{"compound": "RbSbO2", "space_group": "C2/c, monoclinic", "method": "r²SCAN+rVV10", "average volume per atom [Å3/atom]": 20.2}